Calculated properties

[rev-vdW-DF2] uncoated MgO(100) substrate, ordered monolayer of the thiol C12H26S (R-SH → RS* + H*, R = dodecyl, H* on a surface anion), 3.25 molecules per square nanometre, with 2 in the computational cell (remark: this kind of calculation missed its lab check; such tilts were far too large; protons moved, so the layer isn't quite the equation's product): average chain tilt angle with respect to the surface normal = 56 °